Nb6Mn7 [R-3m]
functional: PET-OMat-S (machine-learned potential)
bulk modulus: 179 GPa

SrAg4Ge3 [P4/mmm]
functional: MACE-MPA-0 (machine-learned potential)
bulk modulus: 61 GPa